Computed values

Crystal  System  Method  Remark  Result
w-Al0.67Sc0.33N(0001) capacitor (Mo(110) electrodes, shorted, V = 0)  8 cation planes thick, ordered alloy with zigzag chains of the rarer cation, bcc Mo strained to fit the film, abrupt single-domain model, with Pt in place of the metal of the electrode's first plane at its top interface, at the bottom electrode  PBEsol with a finer k-mesh on r2SCAN+rVV10 geometries  the same calculation in r2SCAN+rVV10 missed its lab check; an electrode reconstructed; includes any change in the interface's bonding  electron barrier change ΔΦ_n upon polarization switching (away from the electrode minus toward it) -0.24 eV
In_Hf near the a-HfO2/a-In2O3 interface  5.4 Å into the amorphous HfO2 from interface 1, at a site bonded to 7 O  TASK  one site in one model; one charge is only metastable; the same calculation in HSE06 missed its lab check  thermodynamic transition level ε(0/-1) relative to the valence band maximum of amorphous In2O3 -0.08 eV
added hydrogen atom in amorphous Ru70Ta30  mean over cells, no tunneling  r2SCAN + harmonic transition-state theory  this method missed its lab check on diffusion barriers; for H in metallic glasses such barriers are mostly above the measured ones; a learned potential made the glass; may be off by several orders of magnitude  diffusion coefficient at 25 °C as log₁₀(D/(m²/s)) -16.8; diffusion coefficient at 100 °C as log₁₀(D/(m²/s)) -14.7; diffusion coefficient at 400 °C as log₁₀(D/(m²/s)) -11.1
substrate-free ZrO2 film with a thickness of 4 cation layers, cut parallel to the (101) plane of the polar Pca21 crystal  polar axis c, with 1 × (F⁻ added on the positive face and O replaced by F on the negative face) per 37 Å² cell  HSE06 on r2SCAN+rVV10 geometries  not checked against measurements; the bare film is only metastable  E(modified film + released H2O) − E(bare film + consumed HF), per pair of charges added to the faces -3.359 eV; ionization potential change ΔI compared with the bare slab (bulk valence band top to vacuum level, both faces averaged) 1.23 eV